Calculated properties

Compound  System  Theory  Remark  Result
gas-phase reaction Ti(OH)3 → Ti(OH)2 + OH  -  a collision-limit estimate on ωB97M-V//PBE0-D3(BJ)  not checked against measurements  log10 of an upper bound on the high-pressure rate constant in s⁻¹ (200 °C) -37.2; log10 of an upper bound on the high-pressure rate constant in s⁻¹ (300 °C) -27.8; log10 of an upper bound on the high-pressure rate constant in s⁻¹ (400 °C) -21.3
periclase (magnesia)  point defect B_Mg, in its lowest form at each charge  DD-r2SCAN  not checked against measurements  transition level above valence band (0/-1) 7.73 eV; pressure coefficient of the transition level's height above the valence band (0/-1) 53 meV/GPa; pressure coefficient of the transition level's depth below the conduction band (0/-1) 11 meV/GPa